Simulation summary

Formula & Symmetry & Case & Method & Remark & Average outward breathing displacement of the defect's nearest neighbours [angstrom] & Largest atomic shift in the host crystal [angstrom] \\
\hline
trigonal NiTeSe & P3m1, trigonal & neutral Te vacancy defect, 27-atom cell & r²SCAN+D3(BJ) & - & 0.097 & 0.106 \\
LiHS & Pcca & neutral H vacancy (site 2 of 2), 48-atom cell & PBE & - & 0.168 & 0.168 \\
EuOs4Sb12 & Im-3 & neutral Sb vacancy, 34-atom cell & PBE & - & 0.194 & 0.276 \\
trigonal ordered In$_{0.25}$Ga$_{0.75}$Te$_{0.5}$Se$_{0.5}$ & P3m1, trigonal & neutral Se vacancy defect (site 2 of 2), 32-atom cell & PBE+D3(BJ) & doubtful: the cell, or its vacuum, may be too small for this result & 0.765 & 0.785 \\
β-MoSi$_{2}$ & - & neutral Si vacancy defect, 27-atom cell & r2SCAN & - & -0.040 & 0.171 \\
tetragonal ordered Sn$_{0.5}$Ge$_{0.5}$O & P4/nmm, tetragonal & neutral O vacancy defect (next to 4 Sn), 32-atom cell & rev-vdW-DF2 & - & -0.065 & 0.091 \\
cubic ordered In$_{0.75}$Ga$_{0.25}$As & P$\bar{4}$3m, cubic & neutral As vacancy defect, 32-atom cell & PBE & - & -0.169 & 0.527 \\
CoCu & P-6m2 & neutral Cu-on-Co antisite, 36-atom cell & PBEsol & - & 0.014 & 0.028 \\
TiTaNbC3 & P3m1 & neutral Ta-on-Nb antisite, 24-atom cell & PBE & - & -0.008 & 0.008 \\
B2 AuZn & Pm$\bar{3}$m, cubic & neutral Au vacancy defect, 32-atom cell & PBE & - & -0.085 & 0.085 \\
rock-salt ZrN & - & neutral N vacancy defect, 32-atom cell & PBE & - & 0.047 & 0.047 \\
GeSi3C4 & P3m1 & neutral C vacancy (site 4 of 4), 32-atom cell & PBE & - & 0.002 & 0.119 \\